Computed values

## Ca2Pt2Zn15 (R-3m)
r²SCAN results
worst-axis resistivity scaling figure of merit ρ0 × λ: 23.4 ×10⁻¹⁶ Ω m²

## NdFe4B4 (P42/n)
r²SCAN results
worst-axis resistivity scaling figure of merit ρ0 × λ: 50.6 ×10⁻¹⁶ Ω m²